Calculated properties

* C in No. 227, point defect Cl_C, +2 charge state, S = 1/2, near-C3v symmetry: PBEsol on HSE06 geometries total spin population on the C atoms 0.80 electrons, total spin population on the Cl atoms 0.20 electrons
* MeCp overlayer on Ir(111), periodic surface cell of 1.61 square nanometres: RPBE//rev-vdW-DF2 (remark: not checked against measurements) E_form per adsorbate (mean, 0.6 nm⁻², reference states CH4(g), H2(g)) 6.37 eV, E_form per adsorbate (mean, 1.2 nm⁻², reference states CH4(g), H2(g)) 6.49 eV, E_form per adsorbate (mean, 1.9 nm⁻², reference states CH4(g), H2(g)) 6.60 eV, E_form per adsorbate (mean, 2.5 nm⁻², reference states CH4(g), H2(g)) 6.76 eV, E_form per adsorbate (mean, 3.1 nm⁻², reference states CH4(g), H2(g)) 7.35 eV
* bare Cu(111), ordered monolayer of the phosphonic acid C6H2F5O3P (R-PO(OH)2 → RPO3H* + ½ H2, R = pentafluorophenyl), 2.6 molecules per nm², 1 per cell: rev-vdW-DF2 (remark: this kind of calculation missed its lab check) film thickness from the topmost atom of the uncoated substrate to the topmost atom of the monolayer, ignoring hydrogen 7.1 angstrom
* amorphous Ga2O3, Ga atom (bonded to 5 O at 1.87 to 2.01 Å) (the higher in coupling of 2 such), defect-free, quenched sample 2: LAK on r2SCAN geometries (remark: such values missed their lab check; a learned potential made the glass) nuclear quadrupole coupling constant C_Q of ⁷¹Ga 22.9 MHz